SevenNet-0 (machine-learned potential) predicts that Ba4MgSn (P4/mmm) has a shear modulus (Hill average) of 6.77 GPa, a Young's modulus (Hill average) of 17.99 GPa, an elastic constant C11 of 28.65 GPa, an elastic constant C12 of 12.70 GPa, an elastic constant C13 of 11.84 GPa and an elastic constant C33 of 26.50 GPa.